DFT results

[DFT-PBEsol] Li₄Ba₃Bi₄ in Immm, no. 71: electron–phonon coupling constant times mean square phonon energy = 52 meV², ω_log = 10.9 meV
[DFT-PBEsol] Sc₂OsIr in Fm3̄m, no. 225: electron–phonon coupling constant times mean square phonon energy = 97 meV², ω_log = 18.8 meV
[DFT-PBEsol] rock-salt thorium monoselenide: electron–phonon coupling constant times mean square phonon energy = 38 meV², ω_log = 6.0 meV
[DFT-PBEsol] NaCl-type thorium monophosphide: electron–phonon coupling constant times mean square phonon energy = 147 meV², ω_log = 16.1 meV
[DFT-PBEsol] MnP-type ZrTe in Pnma: electron–phonon coupling constant times mean square phonon energy = 85 meV², ω_log = 14.3 meV
[DFT-PBEsol] dihafnium sulfide (Hf₂S) in P6₃/mmc, no. 194: electron–phonon coupling constant times mean square phonon energy = 120 meV², ω_log = 14.9 meV
[DFT-PBEsol] AuTe₂Br in Cmcm, no. 63: electron–phonon coupling constant times mean square phonon energy = 13 meV², ω_log = 7.8 meV
[DFT-PBEsol] Ta₂NbRu in Fm3̄m, no. 225: electron–phonon coupling constant times mean square phonon energy = 124 meV², ω_log = 18.8 meV